First-principles data

- P₁₃C₂ in R-3m: HSE06 volume per atom 17.0 Å³/atom